First-principles data

interstitial H near the interface of amorphous Al2O3 on amorphous In3GaZn2O8, 2.8 Å into the amorphous In3GaZn2O8 from interface 1, bonded to 1 O at charge +1, bonded to 1 In + 1 Zn at charge -1
functional: r²SCAN
remark: one site in one model; one charge is only metastable; its depth differs with its charge; the same calculation in HSE06 missed its lab check
+1/0 CTL referenced to the VBM of amorphous In3GaZn2O8: 3.83 eV
+1/-1 CTL referenced to the VBM of amorphous In3GaZn2O8: 2.22 eV

dimer-reconstructed Si(100)-(2×1) surface with each dimer atom capped by one H, etch step (*Si)SiF3 → *SiF + SiF2(g) (SiF2 leaving; once the site has reacted with 2 HF), 1.18 nm^2 surface supercell
functional: HSE06-D3(BJ)//r2SCAN+rVV10
remark: not checked against measurements
ΔE_rxn before desorption of the products: 1.81 eV

metathesis reaction Si(CH3)4 + SiH2Cl2 → SiCl(CH3)3 + SiH2ClCH3 in the gas phase
functional: ωB97X-D3(BJ)
bond length r(Si–C) (reactant 1, reacting bond): 1.88 Å
Si-C Mayer BO (reacting bond, reactant 1): 1.12
q(Si) (Hirshfeld, reactant 1): 0.39 e
d(Si–Cl) of the reacting bond in the second reactant: 2.04 Å
Mayer bond order (MBO) of the reactive Si–Cl bond in the second reactant: 1.18
Si Hirshfeld charge (reactant 2): 0.35 e

isolated system of one neutral chlorine atom and one neutral zirconium atom, lowest state found, impact parameter b = 0, vs. Ecm
functional: scalar-relativistic MP2
remark: not checked against measurements; less sure, as one determinant describes the pair poorly
turning-point distance for a collision energy of 1 eV: 1.726 Å
turning-point distance for a collision energy of 3 eV: 1.666 Å